Simulation summary

Formula & Case & Method & Atom height above the monolayer mid-plane [Å] & Bader charge of Li [e] & Atomic moment of lithium by Hirshfeld analysis [Bohr magnetons] & M$_{tot}$ [Bohr magnetons] & Shortest lithium–sulfur distance [Å] & Shortest lithium–tungsten distance [Å] \\
\hline
Li adatom on a free-standing 1H-WS$_{2}$ monolayer with a nearest-neighbour S divacancy in the top layer & at the highest point of the minimum-energy path through the sheet & r2SCAN+rVV10 & -0.40 & 0.80 & 0.03 & 1 & 2.10 & 2.28 \\